r2SCAN+U gives Li7 O16 W5 (space group No. 1) a total magnetic moment per atom of 0.00 Bohr magnetons per atom.
r2SCAN+rVV10 gives Cu1 Pb2 Se5 U1 (space group No. 36) a total magnetic moment per atom of 0.00 Bohr magnetons per atom.
r2SCAN gives Co1 O2 Rb3 (space group No. 62) a total magnetic moment per atom of 0.00 Bohr magnetons per atom.
r2SCAN predicts that Mn2RuSi (space group F-43m) has a total magnetic moment per atom of 0.00 Bohr magnetons per atom.